aqueous-phase intermediate of the oxidation of In(OH)₂(H₂O)-AsH₂, an InAs cluster model, at its In-As bond by H₂O₂, 3 further explicit waters, etchant at 1 mol/L, multistep oxidation; at this point: with the bond whole and no new group other than water on the metal after the oxidant has split by ωB97M-V/SMD//B3LYP-D4 => WBI of the In–As bond to the leaving group 0.45, intrinsic atomic orbital partial charge on the central indium atom 1.48 e, intrinsic atomic orbital (IAO) charge of the departing arsenic 0.74 e